First-principles data

crystal  space group  method  volume [Å3/atom]
Na6OSI2  Fm-3m  DFT (PBEsol)  24